First-principles data

MeCHO adsorbed on amorphous Al2O3 with 7.2 OH per nm², coverage 0.90 per nm², intact
functional: r2SCAN+rVV10
remark: one small patch, and a learned potential made the glass; the surface is metastable, as it has a lower form; at best metastable, as a reacted form is lower in r2SCAN+rVV10
shortest O(adsorbate)-Al(surface) bond length: 2.00 Å
largest C-O bond length change upon adsorption: 0.026 Å
largest adsorption-induced change in C-C bond length: -0.023 Å
largest C-H bond length change upon adsorption: -0.017 Å

H₂O on an initially clean (110) surface of NiAl, associative (non-dissociative) adsorption at 1.08 nm⁻²
functional: r2SCAN+rVV10
shortest O(adsorbate)-Al(surface) bond length: 2.04 Å
largest O-H bond length change upon adsorption: 0.011 Å